DFT results

one Y atom on free-standing graphene with a six-atom hole (one ring) whose 6 rim atoms each carry one F by r2SCAN+rVV10 (remark: this method missed its lab check) => transition-state energy for penetration relative to the free atom -2.05 eV, ETS for penetration vs. bulk Y 2.28 eV, ΔETS for passing through the sheet (ref. adatom on pristine sheet) -0.30 eV
single Pt atom on suspended 1H-MoS₂ monolayer with a nearest opposite-face pair of S vacancies at 4% biaxial tension by RPBE on r2SCAN+rVV10 geometries (remark: the same calculation in r2SCAN+rVV10 missed its lab check; may not be converged) => transition-state energy for penetration relative to the free atom -4.06 eV, ΔETS for passing through the sheet (ref. adatom on pristine sheet) -1.64 eV